Computed values

We ran DFT-HSE06 on K2O2 (Cmce, #64) and found that its calculated least direct gap is 4.23 eV.
We ran DFT-r2SCAN on KNa2NbO4 (I-42m) and found that its density is 3.15 g/cm³, its energy above competing phases is 24 meV/atom and its cohesive energy is 5.00 eV/atom.
When Mg3NiPt2Sn3 (P-62m, #189) is calculated with DFT-r2SCAN, the energy of formation is -0.53 eV/atom.
When PdRhO2 (P63/mmc) is calculated with DFT-r2SCAN, the resistivity at 300 K of a square wire 8 nm wide in r2SCAN is 17.5 μΩ cm.